At the r²SCAN level, V2Si3C5 (P3m1) shows a DOS near EF (about ±0.4 eV) of 0.339 states/eV per atom, a DOS spin polarization near EF of 17.49 % and a largest single-site spin moment (m_max) of 0.201 μ_B.

According to LDA, a neutral In vacancy in wurtzite InN (P63mc) (36-atom cell) has an average nearest-neighbor outward relaxation at the defect site of 0.219 Å and a maximum host-atom displacement Δr_max of 0.299 Å.

At the r²SCAN level, a neutral nitrogen monovacancy in Al6PN2As3 (P31m) (vs. pure elements, 36 atoms/cell) shows a defect formation enthalpy ΔHf of 4.01 eV.

According to r²SCAN+D3(BJ), a free-standing 2D crystal of MoSSe (P3m1) (5-layer) (remark: doubtful) has an EA of 3.81 eV.

At the LDA level, Ga6TeSe5 (Cm) shows a conduction-band effective mass of 0.10 mₑ.

At the HSE06 level, the (100) surface of LaSi2TaO8 (I-4m2) (10.3 Å slab) shows an EA of 3.48 eV.

According to PBE+D3(BJ), Sn2Ba2NaK3O8 (P1) has a V/N of 17.1 A^3/atom.

At the LDA level, the (001) surface of cassiterite (SnO2) (8.0 Å slab) shows a calculated lowest direct bandgap of 0.507 eV. Experiment gives SnO2 (P42/mnm) a band gap of 3.5 eV (n-type electrode).

At the PET-OMat-S (machine-learned potential) level, Ni2Co2Fe (I4/mmm) shows a lowest zone-center optical phonon frequency (negative if imaginary) of 104.5 1/cm.

At the PBEsol level, SnGeSc2Sb2S8 (C222) shows an E_form of -0.80 eV atom⁻¹.

At the r²SCAN level, the (10-10) surface of LiC6 (P6/mmm) (3.7 Å slab) shows a DOS near EF (about ±0.2 eV) of 0.164 states/eV per atom.

According to r²SCAN, a free-standing 2D crystal of Mo2SSe2Te (P21/m) (thickness 1 layer) has a calculated lowest direct bandgap of 1.462 eV.